Simulation summary

## Al3 Co1 Cu1 Ni1 (P4mm)
r2SCAN results
average DOS within approximately ±0.4 eV of the Fermi level: 0.297 states/eV per atom
spin polarization near EF: 9.66 %
maximum spin magnetic moment on a single atom: 0.678 μB

## Be1 Cd3 Se4 (P-43m)
HSE06 results
Voigt–Reuss–Hill shear modulus: 21.80 GPa
Young's modulus (Voigt–Reuss–Hill average): 57.89 GPa
single-crystal elastic constant C11: 74.22 GPa
single-crystal elastic constant C12: 46.74 GPa
single-crystal elastic constant C44: 29.72 GPa
VRH Poisson's ratio: 0.327

## Cs2 Te3 (Cmc2_1), substitutional Ba on the Cs site (BaCs) (8-fold site), Ba doping level: 12.5%
r2SCAN results
lattice constant a: 8.879 Å
unit-cell edge length b: 11.78 Å
lattice constant c: 8.649 Å
⟨d⟩ from the doped site to its 8 NNs: 3.716 Å
atomic volume change ΔΩ/Ω0: -4.002 %

## Au3 In3 Sb1 (R-3), substitutional Pb on the In site (PbIn), 1 out of 12
MS-B86bl results
average DOS within approximately ±0.4 eV of the Fermi level: 0.363 states/eV per atom

## Mn6 Mo1 Si3 W2 (C2/m)
HSEsol results
incompressibility: 312 GPa

## Mn2 Se4 Ti1 (P-1)
r2SCAN results
atomic volume: 21.0 Å³ per atom

## ordered Tl2Cd0.5Hg0.5Se2 (P2/m)
PET-MAD-S 1.6 (machine-learned potential) results
maximum zone-centre phonon frequency ω_max of the modelled cell: 265.1 cm⁻¹
enthalpy of mixing ΔH_mix from the Pbam end members Tl2HgSe2 and Tl2CdSe2: -0.056 meV per atom

## ordered Hf0.75Ti0.25SeTe (P3m1), neutral Hf-on-Te antisite (HfTe) (site 4 of 4), 36-atom supercell
r2SCAN+SOC results
average DOS within approximately ±0.4 eV of the Fermi level: 0.447 states/eV per atom